Within r2SCAN, with independent particles, ZrHfO (space group Cmmm, #65) (gap: HSE06) is found to have a thickness for an optical density of 3 at 193 nm of 56 nm, a film's refractive index n at 193 nm of 1.57 and a film's extinction coefficient k at 193 nm of 1.94. MgHg2ZnTe4 (space group I-42m) (temperature: 300) was studied in r2SCAN+rVV10, where its lattice thermal conductivity in its best direction at 300 K by the Boltzmann equation in r2SCAN equals 1.22 W/(m K), its mean lattice thermal conductivity with one isotope of each element at 300 K by the Boltzmann equation in r2SCAN equals 1.06 W/(m K), its share of the heat-carrying phonons' scattering that is by four-phonon collisions at 300 K by the Boltzmann equation in r2SCAN equals 33.4 %, its free path beyond which half of the heat is carried at 300 K by the Boltzmann equation in r2SCAN equals 11.3 nm, its lattice thermal conductivity along a at 300 K by the Boltzmann equation in r2SCAN equals 1.22 W/(m K) and its lattice thermal conductivity along b at 300 K by the Boltzmann equation in r2SCAN equals 1.22 W/(m K). NaRuO3 (space group Cmcm) was studied in r2SCAN meta-GGA, where its bulk modulus equals 99 GPa. ReWB₄ (space group P6̄m2, #187) was studied in r2SCAN meta-GGA, where its volume equals 9 Å³ per atom. ordered In₀.₅Ga₀.₅S (space group R3m, #160) was studied in r2SCAN meta-GGA, where its bulk modulus equals 23 GPa. NbTaTiHfCN₃ (space group Pmmm, #47) was studied in r2SCAN meta-GGA, where its energy of formation equals -1.4 eV per atom. Within r2SCAN meta-GGA, CuAgSb₂Se₄ (space group C2/c, #15) is found to have a shear modulus of 12 GPa and a Young's modulus of 31 GPa. Ga₃ScHO₅ (space group C2/m, #12) was studied in HSE06 hybrid DFT, where its calculated least direct gap equals 2.15 eV, its density equals 4.21 g/cm³ and its energy above competing phases equals 79 meV/atom. Within r2SCAN meta-GGA, TlBa2Sr2V3O12 (space group I41/acd) is found to have a shear modulus of 28 GPa and a Young's modulus of 75 GPa. ordered CdTe₀.₈S₀.₂ (space group R3m, #160) was studied in r2SCAN meta-GGA, where its volume equals 33 Å³ per atom. RuTe2 (space group Pa-3) (temperature: 600, bands: hse06, carriers: holes, doping: 21) was studied in strained cells' levels (r2SCAN, without spin-orbit coupling), where its holes' deformation potential equals 0.6 eV. The (120) surface of Hg2PoSe (space group Pmmn) was studied in r2SCAN+rVV10 (remark: perhaps lowered by a distortion), where its surface energy equals 0.1 J/m². Within r2SCAN+rVV10, Ca₂Na₅N (space group R3̄m, #166) is found to have a calculated band gap of 0.0 eV. Within r2SCAN+rVV10, TlSbSe₂ (space group P2₁/m, #11) is found to have an energy of formation of -0.4 eV per atom. Within r2SCAN meta-GGA, Ir₃RuO₈ (space group Immm, #71) is found to have a mean ε2 of the transitions between bands from 800 to 2500 nm of 15.5, a mean absorption of a small sphere in water from 700 to 1350 nm of 14.3 μm² per μm³ and a mean absorption of a small sphere in water from 400 to 700 nm of 17.1 μm² per μm³. Within HSE06 hybrid DFT, BiAlMgTe (space group R3m, #160) is found to have a calculated band gap of 1.0 eV.